[r2SCAN meta-GGA] Ti2CrGe6 (C222, #21): volume = 16 Å3/atom
[r²SCAN+U] Ca4Ti4O11 (P1, #1): average electron effective mass = 1.00 mₑ